Compound, Case, Theory, Product Ge-F bond length (new bond) [Å], Product Ge-H bond length (new bond) [Å]
hydrogen-terminated germanium (110) with one Ge-H bond per top-layer atom, "etch step (*Ge)(*GeH)2GeF + HF(g) + H2O(g) → (*Ge)(*GeH)GeF2 + *GeH2 + H2O(g) (HF breaking the Ge-Ge chain bond, with H2O as the proton's relay), simulation box with 1.36 nm² in-plane area", r2SCAN+rVV10, 1.76, 1.55